Computed values

PBEsol ΔSCF on r2SCAN geometries predicts that a Nb-for-Sn substitution in tetragonal rutile SnO2 (charge +1, atom: Sn with 6 O at 2.04 to 2.12 Å, 3.2 Å from the defect) (remark: such values missed their lab check, which had only other elements) has a Sn 3d core-level binding energy shift from the defect-free crystal of 0.48 eV.
r2SCAN ΔSCF gives substitutional Sn neighboring a N interstitial in diamond cubic Si (space group Fd-3m) (charge -1, atom: Sn with 4 Si at 2.55 to 2.61 Å, part of the defect) (remark: such values missed their lab check, which had only other elements; one k-point can split like atoms by about 0.3 eV) a Sn 3d BE shift referenced to the tin-on-silicon defect with charge 0 of -0.10 eV, an initial-state contribution to the Sn 3d core-level shift relative to substitutional Sn on the Si site in charge state 0 of -0.10 eV and a Sn 3d XPS shift due to final-state effects (referenced to tin substituting for silicon in the 0 charge state) of 0.00 eV.